Computed values

Q: What does LDA give for TiHfSi4 (space group No. 38) (remark: doubtful: it includes the strain energy of another functional's geometry)?
A: The E_form is -0.65 eV/atom.